Simulation summary

| Compound | System | Method | Remark | Ead (negative values indicate attraction to the surface) [eV] |
|---|---|---|---|---|
| O3/a-SiO2 (2.1 OSiMe3 nm⁻², 2.1 OH nm⁻²) | adsorbed without dissociation, 0.69/nm² | r²SCAN+rVV10 | not checked against measurements; one small patch, and a learned potential made the glass; the surface is metastable, as it has a lower form; at best metastable, as a reacted form is lower in r2SCAN+rVV10 | -0.33 |